DFT results

* Ba2ScAsO6 [Fm-3m, No. 225], Sn atom occupying an As lattice site, 1 in 4: DFT-PBEsol substitutional energy 0.7 eV
* SrH2O2 [Pnma, No. 62], Pb atom occupying a Sr lattice site, 1 in 8: DFT (LDA) (remark: doubtful: it includes the strain energy of another functional's geometry) substitutional energy 4.3 eV
* NiPt [C2/m], Zn substituting for Ni (next to 4 Ni and 8 Pt), 1 in 16: r²SCAN+rVV10 (remark: doubtful: it includes the strain energy of another functional's geometry) substitutional energy -0.8 eV
* InGa4Sb5 [I-4], Hg substituting for Ga, 1 in 12: DFT-PBEsol substitutional energy 0.8 eV
* germanium phosphide (GeP), As atom occupying a P lattice site in a sheet, 1 in 18: SCAN (remark: doubtful: it includes the strain energy of another functional's geometry) substitutional energy 0.0 eV
* Ti3SiC [Cmcm, No. 63], Mn atom occupying a Ti lattice site (14-fold site), 1 in 18: DFT-PBEsol substitutional energy 1.2 eV
* La2Zn4GaAl3 [C222, No. 21], Y atom occupying a La lattice site, 1 in 6: DFT-r2SCAN substitutional energy 0.4 eV
* tetragonal scheelite BVO, Ag atom occupying a vanadium lattice site, 1 in 4: DFT (LDA) (remark: doubtful: it includes the strain energy of another functional's geometry) substitutional energy 11.6 eV
* Ti2Ag [I4/mmm, No. 139], Zn atom occupying a Ti lattice site, 1 in 18: DFT (LDA) (remark: doubtful: it includes the strain energy of another functional's geometry) substitutional energy 0.0 eV
* hexagonal Sb2Te [P-3m1], Fe substituting for Sb (site 2 of 3), 1 in 24: DFT-r2SCAN (remark: doubtful: it includes the strain energy of another functional's geometry) substitutional energy 0.3 eV
* plutonium(III) oxysulfide (Pu2O2S) [P-3m1, No. 164], N atom occupying a S lattice site, 1 in 6: PET-OMat-S (machine-learned potential) substitutional energy 2.1 eV
* stannite-type copper zinc tin sulfide, Hf atom occupying a Sn lattice site, 1 in 4: DFT-PBEsol substitutional energy -2.5 eV
* Ba5V5O14 [P-3m1], F substituting for O (2-fold site), 1 in 14: OFR2 (remark: doubtful: it includes the strain energy of another functional's geometry) substitutional energy 0.7 eV
* Au3SnSb2 [I4/mmm, No. 139], Mg atom occupying a Sn lattice site, 1 in 5: DFT-HSE06 (remark: doubtful: it includes the strain energy of another functional's geometry) substitutional energy -0.7 eV
* Hf3ZrS7Se [Pm, No. 6], Pt atom occupying a Hf lattice site (site 2 of 3), 1 in 6: rev-vdW-DF2 (remark: doubtful: it includes the strain energy of another functional's geometry) substitutional energy 4.7 eV
* CaYPd4In2 [P-6m2, No. 187], Ba atom occupying a Ca lattice site, 1 in 4: PET-MAD-S 1.6 (machine-learned potential) substitutional energy 0.6 eV
* Th5Pb4 [P63/mcm, No. 193], Sn atom occupying a Pb lattice site (8-fold site), 1 in 16: DFT-HSE06 substitutional energy -0.5 eV
* MgLaCuGa2 [I-4m2], Pb substituting for Mg, 1 in 5: PET-OMat-S (machine-learned potential) substitutional energy 0.1 eV
* Hg2Zn2S3Se [Cm, No. 8], Bi atom occupying a Se lattice site, 1 in 4: DFT-HSE06 (remark: doubtful: it includes the strain energy of another functional's geometry) substitutional energy 2.8 eV
* In2MnTeO8 [Cmmm, No. 65], Pb atom occupying an In lattice site, 1 in 4: DFT-PBEsol (remark: doubtful) substitutional energy 2.0 eV
* SrSnO3 [Imma], Rb substituting for Sr, 1 in 6: DFT-HSE06 (remark: doubtful: it includes the strain energy of another functional's geometry) substitutional energy 6.1 eV
* Cu3Au-type PdCu3, Au atom occupying a Pd lattice site, 1 in 8: DFT-PBEsol substitutional energy 0.1 eV
* PoSbI [C2/m, No. 12], Si atom occupying a Sb lattice site, 1 in 12: r²SCAN+D3(BJ)+SOC (remark: doubtful: it includes the strain energy of another functional's geometry) substitutional energy 1.2 eV
* PbSi5Ge6 [P3m1, No. 156], Bi atom occupying a Ge lattice site (site 2 of 6), 1 in 18: DFT-PBEsol substitutional energy 1.0 eV
* akimotoite (magnesium metasilicate), As atom occupying a Mg lattice site, 1 in 8: PET-OMat-S (machine-learned potential) substitutional energy 7.4 eV
* PtCoO2 [R-3m], Cd substituting for Co, 1 in 7: DFT-HSE06 (remark: doubtful: it includes the strain energy of another functional's geometry) substitutional energy 3.5 eV
* Sr3TiO5 [I4/mcm], Na substituting for Sr (10-fold site), 1 in 12: BEEF-vdW substitutional energy 3.7 eV
* Ti6CO2 [P-31m], B substituting for O, 1 in 6: LAK (remark: doubtful: it includes the strain energy of another functional's geometry) substitutional energy 4.8 eV
* A15 Nb3Bi, Sb atom occupying a Bi lattice site, 1 in 8: DFT-r2SCAN substitutional energy -1.3 eV
* Sb4AsTe7 [P-3m1], Si substituting for As, 1 in 4: rVV10 substitutional energy 0.1 eV
* CdHg3Te4 [Pmn21, No. 31], Bi atom occupying a Te lattice site (site 2 of 3), 1 in 16: PET-OMAD-S (machine-learned potential) substitutional energy 1.1 eV
* platinum diselenide (PtSe2) [R-3m, No. 166], W atom occupying a Pt lattice site, 1 in 8: rVV10 (remark: doubtful: a missing or small moment may come from starting with too little spin, or none) substitutional energy 1.3 eV